hexagonal Mg$_{2}$RhSn [P6$_{3}$/mmc], Pd incorporated on the Rh sublattice ($\mathrm{Pd_{Rh}}$), 1/8 substitution
functional: GGA-PBEsol
ΔE$_{sub}$: -0.23 eV

tetragonal MnFeCo$_{2}$Ni$_{4}$ [P4/mmm], Al incorporated on the Co sublattice ($\mathrm{Al_{Co}}$) (next to 4 Mn and 8 Ni), 1/8 substitution
functional: GGA-PBEsol
ΔE$_{sub}$: -1.37 eV